With DFT-r2SCAN, we obtain for Pb5GeSi2 in Cm a formation energy of 0.3 eV per atom.